Computed values

When the reaction OH* + CF3C2H4SH → C3H4F3S* + H2O on amorphous Al2O3 with 7.2 OH per nm² (1.11 nm² cell) is calculated with r2SCAN+rVV10 (remark: one patch of a glass that a learned potential made; the slab has a lower form), the QTAIM charge of the reacting Al atom at the transition state is 2.58 e, the QTAIM charge of the reacting O atom at the transition state is -1.32 e, the QTAIM charge of the reacting S atom at the transition state is -0.68 e and the QTAIM charge of the reacting H atom at the transition state is 0.60 e.
When the ligand transfer F* + SiCl4 → Cl* + SiFCl3, which hands Cl to a top Al atom (originally bonded to 5 F) on amorphous-phase AlF3 (1.39 nm² supercell) is calculated with r2SCAN+rVV10 (remark: one site of one small amorphous model), the Bader atomic charge of the reacting aluminum atom in the transition-state structure is 2.63 e, the Bader atomic charge of the reacting fluorine atom in the transition-state structure is -0.90 e, the Bader atomic charge of the reacting silicon atom in the transition-state structure is 3.04 e and the Bader atomic charge of the reacting chlorine atom in the transition-state structure is -0.75 e.
We ran r2SCAN+rVV10 on the reaction O-AlMe(OiPr)* + H → O-Al(OiPr)* + CH4 (ligand's removal by a hydrogen atom; following O-H* + AlMe2(OiPr) → O-AlMe(OiPr)* + CH4; the grafted Al is bonded to one O and one OH of the surface) on α-cristobalite SiO2(101) with 4.9 single silanols per nm² (1.63 nm² cell) and found that its q_B(reacting Al, TS) is 2.37 e, its q_B(reacting C, TS) is -0.59 e and its q_B(reacting H, TS) is -0.14 e.
When the reaction NH2* + EtOH → OEt* + NH3 (EtOH = ethanol) on NH2/NH3-terminated AlN(0001), with NH2 on 3/4 and NH3 on 1/4 of the topmost Al atoms (surface cell area 1.00 nm²) is calculated with r2SCAN+rVV10 (remark: an unconfirmed saddle; the polar slab has an unscreened field), the QTAIM charge of the reacting Al atom at the transition state is 2.53 e, the QTAIM charge of the reacting N atom at the transition state is -1.27 e, the QTAIM charge of the reacting O atom at the transition state is -1.31 e and the QTAIM charge of the reacting H atom at the transition state is 0.41 e.
We ran r2SCAN+rVV10 on the reaction Hf(NMe2)4 → C8H23HfN4* + H* (by C-H scission; Hf(NMe2)4 = tetrakis(dimethylamido)hafnium) at a full inhibitor layer of aniline (bound by aniline → C6H6N* + ½ H2; 4.3 per nm²) on bare NiAl(110) (0.92 nm² cell) (remark: an unconfirmed saddle; the inhibitors move aside, over an unknown barrier) and found that its QTAIM charge of the reacting Al atom at the transition state is 2.01 e, its QTAIM charge of the reacting C atom at the transition state is 0.52 e and its QTAIM charge of the reacting H atom at the transition state is -0.15 e.
We ran r2SCAN+rVV10 on the reaction AsH3(g) + CH3* → AsH2* + CH4(g) (exchange with a surface group; the molecule's H atom bonds to the surface group's C atom, and the rest of the molecule stays on the surface) at a surface Al atom on otherwise clean AlAs(110) (a neighbouring As bears H, 1.36 nm² cell) and found that its q_B(reacting Al, TS) is 2.15 e, its q_B(reacting C, TS) is -0.63 e, its q_B(reacting As, TS) is 0.12 e and its q_B(reacting H, TS) is 0.14 e.
When the etch step CCl4(g) → CCl3 (on 1 Ru) + Cl (on 1 Ru), where the CCl3 is held only through its Cl, with no bond from its C to the surface (CCl4 breaking its C-Cl bond) on (110)-oriented RuAl with a clean surface (1.00 nm² supercell) is calculated with r2SCAN+rVV10 (remark: r2SCAN+rVV10's magnetism here may be an artefact), the Bader atomic charge of the reacting aluminum atom in the transition-state structure is 1.78 e, the Bader atomic charge of the reacting carbon atom in the transition-state structure is 0.40 e and the Bader atomic charge of the reacting chlorine atom in the transition-state structure is -0.44 e.
We ran r2SCAN+rVV10 on the reaction N-H* + AlHMe2 → N-AlMe2* + H2 (AlHMe2 = hydridodimethylaluminium) on amorphous Si3N4 film surface with NH2 and NH site densities of 4.3 and 4.3 nm⁻², respectively (surface cell area 1.16 nm²) (remark: one patch of a glass that a learned potential made; the slab has a lower form) and found that its QTAIM charge of the reacting Al atom at the transition state is 2.41 e.